DFT (PBEsol) predicts that YNiSi₃ in Cmmm, orthorhombic (structure optimized with r2SCAN, axes chosen so that b > c > a) has a ρ₀λ product along a (constant mean free path approximation) of 15.1 ×10⁻¹⁶ Ω m², a b-axis ρ₀λ figure of merit in the constant-mean-free-path approximation of 45.4 ×10⁻¹⁶ Ω m², a product of bulk resistivity and electron mean free path for current along c, with constant mean free path of 16.4 ×10⁻¹⁶ Ω m² and a resistivity times electron mean free path (same λ for all states, from the directional mean of the conductivity) of 20.1 ×10⁻¹⁶ Ω m².
LAK gives Ba₅Al₅Sn in P6̄m2, hexagonal (relaxed using the r2SCAN functional) a ρ₀λ product along a (constant mean free path approximation) of 46.5 ×10⁻¹⁶ Ω m², a product of bulk resistivity and electron mean free path for current along c, with constant mean free path of 57.9 ×10⁻¹⁶ Ω m² and a resistivity times electron mean free path (same λ for all states, from the directional mean of the conductivity) of 49.7 ×10⁻¹⁶ Ω m².
r2SCAN meta-GGA gives ZrPdSi in Pnma, orthorhombic (crystal structure from r2SCAN, cell edges b, a, c in order of increasing length) a ρ₀λ product along a (constant mean free path approximation) of 169 ×10⁻¹⁶ Ω m², a b-axis ρ₀λ figure of merit in the constant-mean-free-path approximation of 114 ×10⁻¹⁶ Ω m², a product of bulk resistivity and electron mean free path for current along c, with constant mean free path of 182 ×10⁻¹⁶ Ω m² and a resistivity times electron mean free path (same λ for all states, from the directional mean of the conductivity) of 149 ×10⁻¹⁶ Ω m².
r²SCAN + SOC gives FeB-type HfSi in Pnma, orthorhombic (r2SCAN-relaxed structure, b < c < a) a ρ₀λ product along a (constant mean free path approximation) of 39.7 ×10⁻¹⁶ Ω m², a b-axis ρ₀λ figure of merit in the constant-mean-free-path approximation of 35.2 ×10⁻¹⁶ Ω m², a product of bulk resistivity and electron mean free path for current along c, with constant mean free path of 47.7 ×10⁻¹⁶ Ω m² and a resistivity times electron mean free path (same λ for all states, from the directional mean of the conductivity) of 40.2 ×10⁻¹⁶ Ω m².
HSE06 hybrid DFT gives LuNiAl2 in Cmcm (r2SCAN structure, axes a < c < b) a ρ₀λ product along a (constant mean free path approximation) of 11.7 ×10⁻¹⁶ Ω m², a b-axis ρ₀λ figure of merit in the constant-mean-free-path approximation of 18.5 ×10⁻¹⁶ Ω m², a product of bulk resistivity and electron mean free path for current along c, with constant mean free path of 24.5 ×10⁻¹⁶ Ω m² and a resistivity times electron mean free path (same λ for all states, from the directional mean of the conductivity) of 16.6 ×10⁻¹⁶ Ω m².
DFT (PBEsol) gives Cu (relaxed using the r2SCAN functional) a ρλ at constant λ of 6.56 ×10⁻¹⁶ Ω m².
r²SCAN + SOC predicts that BaPd2P4 in I4/mmm (r2SCAN structure) has a ρ₀λ product along a (constant mean free path approximation) of 28.5 ×10⁻¹⁶ Ω m², a product of bulk resistivity and electron mean free path for current along c, with constant mean free path of 38.5 ×10⁻¹⁶ Ω m² and a resistivity times electron mean free path (same λ for all states, from the directional mean of the conductivity) of 31.2 ×10⁻¹⁶ Ω m².
DFT (PBEsol) gives PdBe₅ in F4̄3m, cubic (relaxed using the r2SCAN functional) a ρλ at constant λ of 26.0 ×10⁻¹⁶ Ω m².
HSE06 hybrid DFT predicts that Sr₃Ir₄Sn₄ in I4̄3m, cubic (relaxed using the r2SCAN functional) has a ρλ at constant λ of 29.5 ×10⁻¹⁶ Ω m².
LAK predicts that ZrRu₃C in Pm3̄m, cubic (relaxed using the r2SCAN functional) has a ρλ at constant λ of 17.1 ×10⁻¹⁶ Ω m².
r²SCAN + SOC gives TaCoB₂ in Pnma, orthorhombic (crystal structure from r2SCAN, cell edges b, a, c in order of increasing length) a ρ₀λ product along a (constant mean free path approximation) of 36.6 ×10⁻¹⁶ Ω m², a b-axis ρ₀λ figure of merit in the constant-mean-free-path approximation of 30.3 ×10⁻¹⁶ Ω m², a product of bulk resistivity and electron mean free path for current along c, with constant mean free path of 29.2 ×10⁻¹⁶ Ω m² and a resistivity times electron mean free path (same λ for all states, from the directional mean of the conductivity) of 31.7 ×10⁻¹⁶ Ω m².
r²SCAN + SOC predicts that ScGe2 in Cmcm (r2SCAN structure, axes c < a < b) has a ρ₀λ product along a (constant mean free path approximation) of 13.0 ×10⁻¹⁶ Ω m², a b-axis ρ₀λ figure of merit in the constant-mean-free-path approximation of 19.5 ×10⁻¹⁶ Ω m², a product of bulk resistivity and electron mean free path for current along c, with constant mean free path of 9.60 ×10⁻¹⁶ Ω m² and a resistivity times electron mean free path (same λ for all states, from the directional mean of the conductivity) of 12.9 ×10⁻¹⁶ Ω m².
r2SCAN meta-GGA gives Pd₅AgP in P4/mmm, tetragonal (relaxed using the r2SCAN functional) a ρ₀λ product along a (constant mean free path approximation) of 13.1 ×10⁻¹⁶ Ω m², a product of bulk resistivity and electron mean free path for current along c, with constant mean free path of 12.9 ×10⁻¹⁶ Ω m² and a resistivity times electron mean free path (same λ for all states, from the directional mean of the conductivity) of 13.0 ×10⁻¹⁶ Ω m².
DFT (PBEsol) predicts that BaAlGeF in P4/nmm, tetragonal (relaxed using the r2SCAN functional) has a ρ₀λ product along a (constant mean free path approximation) of 46.4 ×10⁻¹⁶ Ω m², a product of bulk resistivity and electron mean free path for current along c, with constant mean free path of 12300 ×10⁻¹⁶ Ω m² and a resistivity times electron mean free path (same λ for all states, from the directional mean of the conductivity) of 69.4 ×10⁻¹⁶ Ω m².
r2SCAN meta-GGA gives fcc Ca in Fm-3m (remark: not checked against measurements) a ρλ at constant λ of 12.7 ×10⁻¹⁶ Ω m².
r²SCAN + SOC predicts that TaCoSi in Pnma, orthorhombic (crystal structure from r2SCAN, cell edges b, a, c in order of increasing length) has a ρ₀λ product along a (constant mean free path approximation) of 76.6 ×10⁻¹⁶ Ω m², a b-axis ρ₀λ figure of merit in the constant-mean-free-path approximation of 42.3 ×10⁻¹⁶ Ω m², a product of bulk resistivity and electron mean free path for current along c, with constant mean free path of 63.5 ×10⁻¹⁶ Ω m² and a resistivity times electron mean free path (same λ for all states, from the directional mean of the conductivity) of 57.2 ×10⁻¹⁶ Ω m².